HSE06 run on MgCdZnSe3 (space group No. 8) finished: calculated bandgap energy = 2.34 eV
PBEsol run on Rb4KH5 (space group No. 166), (0001) biaxial strain, ε = -1% (remark: without LO-TO splitting) finished: highest optical phonon frequency at Γ = 751 cm⁻¹
PBEsol run on Rh2ZnGe (space group No. 123) finished: formation enthalpy = -0.50 eV per atom
TASK run on VPd7 (space group I4/mmm), +2% uniaxial strain along [110] finished: DOS within ~0.2 eV of E_F = 0.823 states/eV per atom
vdW-DF3-opt2 run on W2IrAg (space group No. 47) finished: average volume per atom = 15.4 Å³/atom
optB88-vdW run on K2LiSb (space group No. 160) finished: average volume per atom = 32.6 Å³/atom
r2SCAN run on Hf3TiBi2P2 (space group No. 156) finished: crystal density = 10.69 g/cm³, mean nearest-neighbour (NN) spacing = 2.641 Å, a = 3.800 Å, lattice constant c = 13.21 Å, average Ti-site bond length (3 nearest neighbors) = 2.484 Å
PET-MAD-S 1.6 (machine-learned potential) run on YRh2NiB (space group No. 123), +1% strain applied along the [100] axis finished: softest optical mode frequency at q = 0 (negative if unstable) = 67.18 cm⁻¹